Zr4InGeN2 in P-6m2, (11-20) surface, 8.1 Å film
functional: WC
E_vac − EF: 2.8 eV